{"formula": "Ag₃TeSe₄", "sg": "Cmmm, orthorhombic", "case": "+0.5% [001] uniaxial strain", "xc": "r2SCAN meta-GGA", "first-shell Te bond distance (max.) [Å]": 2.807}
{"formula": "CrInTe₄", "sg": "P2/m, monoclinic", "case": "-3% [010] uniaxial strain", "xc": "DFT (PBEsol)", "first-shell Te bond distance (max.) [Å]": 3.149, "average transverse strain [%]": 0.924}
{"formula": "Ge₃SeTe₂", "sg": "Pmmn, orthorhombic", "case": "+1.2% [100] uniaxial strain", "xc": "r2SCAN meta-GGA", "first-shell Te bond distance (max.) [Å]": 3.140, "average transverse strain [%]": -0.183}
{"formula": "BiSbSeTe₂", "sg": "C2, monoclinic", "case": "under 3 GPa pressure", "xc": "DFT (PBEsol)", "remark": "doubtful: the k-mesh, or the interpolation on it, may be too coarse", "first-shell Te bond distance (max.) [Å]": 3.043, "relative volume variation [%]": -9.939}
{"formula": "Hf₃Se₄Te₂", "sg": "C2/m, monoclinic", "case": "under 0.5 GPa pressure", "xc": "r²SCAN+D3(BJ)", "first-shell Te bond distance (max.) [Å]": 2.872, "relative volume variation [%]": -1.825}
{"formula": "Hg₃Zn₃Se₄Te₂", "sg": "Cm, monoclinic", "case": "(100) biaxial strain, ε = -1.6%", "xc": "HSE06 hybrid DFT", "first-shell Te bond distance (max.) [Å]": 2.775, "strain along the (100) plane normal [%]": 1.620}
{"formula": "Ge₃Sn₂SeTe₄", "sg": "Imm2, orthorhombic", "case": "(001) biaxial strain, ε = +3%", "xc": "HSE06 hybrid DFT", "first-shell Te bond distance (max.) [Å]": 3.404, "strain along the (001) plane normal [%]": -2.010}
{"formula": "Ag2Te2Se", "sg": "C2/m", "case": "-1.5% biaxial strain in the (001) plane", "xc": "r2SCAN meta-GGA", "first-shell Te bond distance (max.) [Å]": 2.880, "strain along the (001) plane normal [%]": 1.718}